DFT (PBE) predicts that Ta₃Ga₂ in P4/mbm, no. 127 ((110)-plane biaxial strain: +2%) has a strain perpendicular to the (110) plane of -1.452 %.
DFT (PBEsol) predicts that HfGeSi2O8 in I-4m2 (+1% biaxial strain in the (110) plane) has a strain perpendicular to the (110) plane of -1.128 %.
DFT (PBE) predicts that MgZrOs₂C₄ in P4mm, no. 99 ((110)-plane biaxial strain: +2%) has a strain perpendicular to the (110) plane of -1.994 %.
DFT (PBE) gives Ga₂AsBi in P-4m2, no. 115 ((110)-plane biaxial strain: -2.25%) a strain perpendicular to the (110) plane of 2.000 %.
DFT-LDA gives NaTaSO₂ in P4/mmm, no. 123 ((110)-plane biaxial strain: -1%) a strain perpendicular to the (110) plane of 0.683 %.
r2SCAN meta-GGA predicts that AlB₃N₄ in P-4m2, no. 115 ((110)-plane biaxial strain: +1.5%) has a strain perpendicular to the (110) plane of -0.982 %.
DFT (PBEsol) gives Ni₂CuZn₃ in P4/mmm, no. 123 ((110)-plane biaxial strain: +1%) a strain perpendicular to the (110) plane of -1.075 %.
r2SCAN meta-GGA gives Sr₃ZrTi₂O₉ in P4/mmm, no. 123 ((110)-plane biaxial strain: +2%) a strain perpendicular to the (110) plane of -1.272 %.